Simulation summary

otherwise H-passivated 4H-SiC(0001) surface with bilayer-high steps, reaction SiF4(g) → SiF3* + F* (dissociative adsorption; SiF3 goes to the C atom and F to the Si atom) at an atom of a step's edge and a top atom bonded to it (bare C and bare Si), A = 2.62 nm² per surface cell
functional: r2SCAN+rVV10
Si-C bond length of the newly formed bond in the product: 1.87 angstrom
F-Si bond length of the newly formed bond in the product: 1.61 angstrom

Si(100)-2×1:H, with a single H on every dimer atom, reaction Si-H* + HfCp2Me2 → Si-Me* + HfH(C5H5)2Me (HfCp2Me2 = bis(cyclopentadienyl)dimethylhafnium), A = 1.18 nm² per cell
functional: r2SCAN+rVV10
length of the new Si-C bond in the product: 1.89 angstrom